crystal  system  method  remark  core-level Cl 2p3/2 binding energy (from the vacuum level of the adsorbate-free surface, calibrated to one measured line) [eV]
amorphous HfO2 with 6.7 OH per nm²  Cl atom (bonded to Si; accepting an H bond from O; one of 2 alike) of intact adsorbed Si2Cl6, coverage 0.84 per nm²  HSE06 ΔSCF on r2SCAN+rVV10 geometries  its lab check passed, but had no case like this; one small patch, and a learned potential made the glass; at best metastable, as a reacted form is lower  202.67
fully H-covered Si(110) (one terminal H per top Si)  Cl atom (bonded to Si of the surface; one of 2 alike) of reacted Cl2 (split into 2 × Cl (on Si)), at a coverage of 0.80/nm²  r2SCAN ΔSCF on r2SCAN+rVV10 geometries  other products may be lower  203.93